With MACE-MPA-0 (machine-learned potential), we obtain for Mg3ZnO4 [Cmmm, #65] a G_H of 96.08 GPa and a VRH-averaged elastic modulus E of 238.6 GPa.

With MACE-MPA-0 (machine-learned potential), we obtain for Ta4Ru2N3 [C2/m] a G_H of 90.25 GPa, a VRH-averaged elastic modulus E of 240.1 GPa, a polycrystalline Poisson's ratio ν (Hill average) of 0.330, a polycrystalline P-wave velocity of 5.028 km s⁻¹, a transverse elastic wave velocity in the polycrystal of 2.533 km s⁻¹ and a Debye temperature from elastic constants of 362.5 K.

Calculations on Bi5Sb3Se12 [Pm] with MACE-MPA-0+D3(BJ) (machine-learned potential) yield a G_H of 13.75 GPa, a VRH-averaged elastic modulus E of 36.37 GPa, a polycrystalline Poisson's ratio ν (Hill average) of 0.323, a polycrystalline P-wave velocity of 2.728 km s⁻¹, a transverse elastic wave velocity in the polycrystal of 1.395 km s⁻¹ and a Debye temperature from elastic constants of 153.7 K.

With PET-OMat-S (machine-learned potential), we obtain for HfZrTiN3 [P3m1, #156] a G_H of 143.5 GPa, a VRH-averaged elastic modulus E of 360.0 GPa, a C11 of 421.0 GPa, a C12 of 138.7 GPa, a C13 of 167.5 GPa and a C33 of 404.4 GPa.